First-principles data

When LuOBr [P4/nmm] is calculated with HSE06 hybrid DFT, the calculated direct gap E$_g$^dir is 5.56 eV.
When Nb$_2$B$_3$Br$_{15}$ [P3] is calculated with HSE06 hybrid DFT, the calculated direct gap E$_g$^dir is 1.68 eV.
When Hg$_3$Li$_8$S$_6$ [C2] is calculated with r2SCAN meta-GGA, the calculated direct gap E$_g$^dir is 2.42 eV.
When AlNdO$_2$S [Pmmn] is calculated with DFT (PBE) (remark: 4f levels left out), the calculated direct gap E$_g$^dir is 2.38 eV.
When BCl$_4$Br [Cm] is calculated with r2SCAN+D4, the calculated direct gap E$_g$^dir is 2.78 eV.
When pyrargyrite Ag$_3$SbS$_3$ is calculated with HSE06+D3, the calculated direct gap E$_g$^dir is 2.13 eV, the volumetric mass density is 6.11 g cm⁻³ and the energy above the lowest-energy combination of other phases is 12 meV atom⁻¹. Experimentally, it has a density of 5.8 g/cm³ (pyrargyrite).
We ran HSE06 hybrid DFT on Pt2SeBr2 [I-4m2] and found that its calculated direct gap E$_g$^dir is 2.28 eV.
We ran DFT (PBE) on RbMnF4 [I4/mcm] and found that its calculated direct gap E$_g$^dir is 2.87 eV.
We ran r2SCAN meta-GGA on RhOF [Pmn2$_1$] and found that its calculated direct gap E$_g$^dir is 0.77 eV.
We ran HSE06 hybrid DFT on α-rhombohedral B and found that its calculated direct gap E$_g$^dir is 2.50 eV. Experiment gives B (amorphous) a smallest direct gap of 1.38 eV (film, from spectral dependence of imaginary permittivity, optical constants).
When pyrite-type RuTe$_2$ is calculated with DFT (PBE), the calculated direct gap E$_g$^dir is 0.34 eV.
We ran r2SCAN meta-GGA on GeP [C2/m] and found that its calculated direct gap E$_g$^dir is 0.47 eV.